Computed values

## monoclinic Ba<sub>4</sub>C<sub>4</sub>BrCl (No. 5)
HSE06 hybrid DFT results
remark: doubtful: it includes the strain energy of another functional's geometry
mixing energy relative to Ba<sub>2</sub>C<sub>2</sub>Br and Ba<sub>2</sub>C<sub>2</sub>Cl in the C2/c structure: 1.812 meV atom⁻¹